CuSnO2 in P4mm, -2.4% biaxial strain in the (001) plane | LDA | mean Fermi velocity 4.411 10⁵ m/s